In5P2Sb3 (I-4m2)
functional: HSE
calculated band gap: 0.3 eV

BeTe (F-43m)
functional: GGA-PBEsol
energy relative to the wurtzite structure: -4.11 meV/atom